Q: What does r2SCAN+rVV10 give for the band of the N-H stretch of NH bonded to three Mo (one mode per cell) at the reacting site after the step NH2* → NH* + H* (earlier: NH2 is adsorbed alone) on Mo(110) (clean) (slab model with a cell area of 1.1 nm²) (remark: not checked against measurements; the product may have lower forms)?
A: The IR intensity per cell with the field normal to the surface is 20 km/mol.

Q: What does ωB97M-V/C-PCM//B3LYP-D4 give for H3PO4-mediated hydrolytic scission of the Si–O bond in aqueous Si(OH)3-OTi(OH)3 (a molecular model of titanium silicate) (3 additional explicit water molecules, 1 M etchant, associative mechanism) (remark: this method missed its lab check; includes the metal's uptake of water; the metal may hold too few waters; forms with a further bridge, which can be much lower, were left out)?
A: The G(reactant complex) − G(separated reactants) at 25 °C is -28.8 kJ/mol, the Gibbs energy change at 25 °C on going from the separated reactants to transition state 1 (Si-O formation accompanied by 2 H transfers) is 39.5 kJ/mol, the G(adduct intermediate) − G(separated reactants) at 25 °C is 32.8 kJ/mol, the free energy of the second transition state (Si–O bond breaking) relative to the isolated reactants at 25 °C is 48.9 kJ/mol and the ΔG of the product complex vs. separated reactants (25 °C) is 4.7 kJ/mol.